At the HSE06 hybrid DFT level, Nb substituting for Hf next to Mg substituting for Hf in baddeleyite-type hafnium(IV) oxide (ground-state structure at each charge state q) (remark: not checked against measurements) shows a relaxation volume of the defect with charge -2, electron chemical potential at the VBM of 0.1 Å3 and a defect relaxation volume in charge state -2 at EF = E_CBM of 0.0 Å3.